DFT results

Task: estimate the HSE06 result for Ptᵢ in β-Si₃N₄ in P6₃/m, no. 176 (charge -1, spin 1/2, about C3h symmetry, nucleus: Si with 4 N at 1.73 to 1.74 Å, 6.06 Å from the atom with the most spin, mean of 6 alike) (remark: this charge is never the stable one).
Answer: spin density integrated over the atom's Voronoi cell 0.000 electrons